[r2SCAN on HSE06 geometries] monoclinic HfO2 in P21/c, Zr on Hf's site next to Zr on Hf's site, charge -1, spin 1/2, about C1 symmetry, nucleus: Hf with 7 O at 2.05 to 2.24 Å, 3.43 Å from the atom with the most spin: ∫(ρ↑ − ρ↓) dV over the atom's Voronoi cell = 0.023 electrons
[PBEsol ΔSCF on r2SCAN+rVV10 geometries] bare (110)-oriented surface of rutile-structured TiO₂, surface O atom (bonded to H and 2 Ti; level with the adsorbate-free surface's top heavy atom) beside reacted acetylacetone (enol) (split into C5H7O2 (on Ti) and H (on O)), surface concentration Γ = 0.87 nm⁻² (remark: other products may be lower): EB(O 1s) (adsorbate-free surface E_vac = 0, calibrated to one experimental line) = 537.22 eV, EB(O 1s) − EB(substrate O 1s) = 1.10 eV
[DFT-r2SCAN] indium zinc oxide (amorphous, 1 In per 5 Zn), Zn atom (bonded to 4 O at 1.92 to 2.10 Å), quenched sample no. 4, free of defects (remark: such values missed their lab check; a learned potential made the glass; the sign means little, as η is near 1): ⁶⁷Zn quadrupole coupling C_Q (eQV_zz/h) = 20.7 MHz, quadrupole asymmetry parameter η = 0.90
[rev-vdW-DF2] reaction Ti(C6H6)2* → Ti(cyclo[CCHCHCHCHCH])(C6H6)* + H* on Si-terminated C54-TiSi2(111) precovered with 3.9 N(CH3)2 per nm², supercell area of 1.82 nm² (remark: this method missed its lab check on clean surfaces' barriers; the surface itself rearranges; the layer rearranges into a higher form than its reference, and a lower one may exist; the search may have missed a lower arrangement of the layer; it binds differently on the clean surface): ETS(covered) − ETS(clean), both relative to the gas phase = 1.77 eV
[PBE0-D3(BJ)//ωB97X-D3(BJ)] gas-phase WO₂(CH₃)Cl + Al(CH₃)₃ ligand-exchange product complex before dissociation into WO₂(CH₃)₂ and Al(CH₃)₂Cl, total electron spin 0 (remark: not checked against measurements): 298 K enthalpy referenced to the isolated reactants = -170.0 kJ/mol
[r2SCAN on r2SCAN+rVV10 geometries] Si(100)-(2×1) with one OH and one H coadsorbed on each dimer in a non-alternating arrangement along the row, intact adsorbed BMe3, surface concentration Γ = 0.85 nm⁻² (remark: the surface is metastable, as it has a lower form): ΔE_vac (adsorbate-covered minus adsorbate-free surface) = 0.46 eV
[G0W0@ωB97X-D3(BJ)//ωB97X-D3(BJ)] gaseous AsH(NHMe)2, name: bis(methylamino)arsine (remark: not checked against measurements): negative of the energy of occupied level 13 relative to vacuum, counted from the highest, degenerate levels grouped = 21.7 eV, negative of the energy of occupied level 14 relative to vacuum, counted from the highest, degenerate levels grouped = 22.1 eV, negative of the energy of occupied level 15 relative to vacuum, counted from the highest, degenerate levels grouped = 26.9 eV, negative of the energy of occupied level 16 relative to vacuum, counted from the highest, degenerate levels grouped = 27.6 eV
[DFT-r2SCAN] AlAs (space group F-43m) doped with Se to 1.4×10²¹ cm⁻³ (6.25% substitution of As), periodic neutral impurities, r2SCAN lattice of the undoped host, spin-orbit coupling neglected (remark: not checked against measurements): scattering potential of the dopant for conduction electrons (product of cell volume and r.m.s. matrix element, wave vector change 1.11 Å⁻¹, 0.00 eV from the band edge) = 49 eV Å³
[DFT-r2SCAN] wurtzite AlN in P6₃mc, V_Al–Zn_Al complex, overall spin moment 2 μB when the defect charge is -2, 1 μB when it is -3, metastable arrangement when it is -3 (remark: the pair isn't bound at some charges; such values missed their lab check): full width at half maximum of the emission band at 0 K for electron capture at charge -2 = 0.51 eV, FWHM at 0 K of the luminescence from hole capture by a centre of charge -3 = 0.43 eV
[PBEsol on HSE06 geometries] beta-Ga2O3 in C2/m, N on O's site next to Sn on Ga's site, charge +1, spin 1/2, on the Ga site with 6 O at a mean 2.00 Å and the O site with 3 Ga at a mean 1.87 Å, about Cs symmetry, nucleus: O with 3 Ga at 1.84 to 1.97 Å, 2.91 Å from the atom with the most spin: ¹⁷O isotropic hyperfine coupling constant = -4.49 MHz, anisotropic ¹⁷O hyperfine coupling constant b (A∥ = a + 2b) = -8.09 MHz, ¹⁷O quadrupole coupling constant = 5.58 MHz, ∫(ρ↑ − ρ↓) dV over the atom's Voronoi cell = 0.049 electrons
[HSE06 (partly with r2SCAN force constants) + T-matrix] zinc-blende Ge₀.₅Si₀.₅ in F-43m, Mg_Si center, neutral defect with 2 unpaired electrons, host modeled as ordered (remark: not checked against measurements; leaves out scattering by the defect's spin or reorientation; the change in the bonds probably reaches beyond the atoms calculated; rough, as its electronic state depends on the k-points; the real, disordered material conducts heat much less well): f_res,min from the phonon scattering phase shifts, sharp or broad resonance = 2.0 THz
[RPBE on rescaled r2SCAN geometries] added oxygen atom in amorphous Ti₆₀Ni₄₀, single cell, lowest-energy configuration, local environment Ti (2.05, 2.07, 2.08, 2.08, 2.20, 2.22 Å), no ZPE (remark: not checked against measurements; a learned potential made the glass): incorporation energy per atom at the most stable site (triplet O₂ gas reference) = -4.91 eV
[r2SCAN+rVV10] SrTiO₃ in non-crystalline form, reaction Ti-O + H2 → Ti-H + H-O of one molecule with one Ti-O bond, at a single typical bond 1.74 Å long, where the attacked titanium has 5 Ti–O bonds and the leaving oxygen has 1 O–Ti and 3 O–Sr bonds, the reacting one at 111°, 127° and 142° to the others (remark: barely checked against measurements; a learned potential made the glass; other bonds change too; probably about 0.2 eV too low, to judge by coupled cluster on molecules; the search is unsure in glasses with a metal; reducing the cations instead may be far more favourable; includes the molecule's move from another atom, where it may react more easily; the attacked bond doesn't fully break): ΔE‡ relative to the molecule's lowest minimum beside the bond = 1.07 eV
[harmonic transition-state theory on RPBE//rev-vdW-DF2] reaction Cu(hfac)2* → Cu(CF3C(O)CC(CF3)O)(hfac)* + H* on Al-terminated θ-CuAl2(001) precovered with 10.9 H per nm², 1.83 nm² cell, hfac: hexafluoroacetylacetonate (remark: the surface itself rearranges; the layer rearranges into a higher form than its reference, and a lower one may exist; it may split as it lands; the barrier may be too high, as the path starts above the reactants' lowest state; a lower path, on which other bonds change too, may exist; may be too fast, as any rise to the separated fragments isn't counted; further bonds break past the saddle): log10(k1/s⁻¹), forward step, T = 200 °C = -19.8, log10(k1/s⁻¹), forward step, T = 300 °C = -13.8, log10(k1/s⁻¹), forward step, T = 400 °C = -9.6
[PBEsol ΔSCF on HSE06 geometries] orthorhombic Hf₀.₅Zr₀.₅O₂(100)/amorphous SiO₂ stack, O atom (bonded to 1 Si at 1.63 Å, 1 Hf at 2.08 Å and 1 Zr at 2.34 Å; 3.2 Å from the defect's centre; at the interface) at an O vacancy with added F (charge 0; spin moment 1 μB; 0.7 Å into the orthorhombic Hf0.5Zr0.5O2 from the interface) in a stack (remark: atoms' shifts narrowly missed their lab check; one small model of the interface; the alloy is an ordered stand-in; the mean of any spin-split line): O 1s binding energy shift with respect to the same atom without the defect = 0.01 eV
[r2SCAN-D4/SMD//B3LYP-D4] the aqueous cleavage of the Si-O bond of SiF3-OPO(OH)2 (a cluster model of phosphosilicate glass) by HF2⁻, 3 further explicit waters, etchant at 1 mol/L, associative path (remark: this method missed its lab check): Gibbs free energy of the reactant complex relative to the separated reactants at 25 °C = -35.9 kJ/mol